{"formula": "aqueous conversion of [PbF2(H2O)] (distorted trigonal pyramidal, singlet) to [PbF2] (bent, singlet)", "case": "H₂O(l) used to balance the equation", "xc": "ωB97M-V/SMD//B3LYP-D4 with no outer waters", "remark": "not checked against measurements", "standard Gibbs free energy change at 25 °C [kJ/mol]": 6.6}
{"formula": "amorphous silicon oxycarbide with 9% C and no H (modelled as Si42C10O64)", "case": "reaction Si-O + H2 → Si-H + H-O of one molecule with one Si-O bond, at one 1.61 Å bond picked as typical, with the attacked Si bonded to 4 O, and the leaving O to 2 Si at an angle of 121° to the bond", "xc": "r2SCAN+rVV10", "remark": "the glass is a bond-switching model", "calculated zone-center band gap of the bare supercell before adding the molecule [eV]": 5.45, "calculated Eg(Γ) of the cell in the reactant complex [eV]": 5.47}
{"formula": "diamond cubic Si", "sg": "Fd-3m", "case": "Cr on Si's site, neutral, 2 unpaired electrons, 1e20 defects/cm³", "xc": "HSE06 (partly with r2SCAN force constants) + T-matrix and Boltzmann transport", "remark": "the same calculation in r2SCAN missed its lab check; leaves out scattering by the defect's spin or reorientation; from a small supercell, whose images affect the defect strongly", "⟨τph-def⁻¹⟩ at 1 THz [ns⁻¹]": 0.22, "⟨τph-def⁻¹⟩ at 1.5 THz [ns⁻¹]": 1.4, "⟨τph-def⁻¹⟩ at 2 THz [ns⁻¹]": 8.4, "⟨τph-def⁻¹⟩ at 3 THz [ns⁻¹]": 110, "⟨τph-def⁻¹⟩ at 4 THz [ns⁻¹]": 150, "⟨τph-def⁻¹⟩ at 6 THz [ns⁻¹]": 110}
{"formula": "hexagonal copper(I) phosphide", "case": "r2SCAN-relaxed structure", "xc": "DFT (r2SCAN)", "ρλ along the a axis at constant λ [×10⁻¹⁶ Ω m²]": 64.5, "(ρ₀λ)_c, constant mean free path [×10⁻¹⁶ Ω m²]": 74.8, "ρλ (constant λ, from direction-averaged σ) [×10⁻¹⁶ Ω m²]": 67.6}